Simulation summary

Al3 Li1, (111) thin film, around 12 angstroms thick, outermost aluminum swapped out for indium; revPBE; work function: 3.72 eV
Co3Pd4 (space group C2/m), (100) surface, 5.2 Å film; GGA-PBEsol; work function: 4.68 eV
K1 Mo3 S3(0001) slab (space group P6<sub>3</sub>/m, no. 176), thickness t = 6.6 Å; GGA-PBE; work function: 4.01 eV
C14 Be<sub>2</sub>Fe(10-10) slab (space group P6<sub>3</sub>/mmc, no. 194), thickness t = 10.8 Å; GGA-PBEsol; work function: 4.86 eV
Cd1 O4 Sn3, substitutional Al on the Sn site (site 1 of 2) in a sheet, 16.7% Al substitution; GGA-PBEsol (remark: doubtful); work function: 4.40 eV
InGaSSe, As substituting for Se in a sheet, 1 in 9; GGA-PBE (remark: doubtful); work function: 5.74 eV
WAlBi (space group I4mm), (100) surface, 8.8 Å film; WC; work function: 3.90 eV
Au2 Ca2 Pb1(100) slab (space group P4/mbm, no. 127), thickness t = 3.9 Å; PBE+D3(BJ); work function: 3.25 eV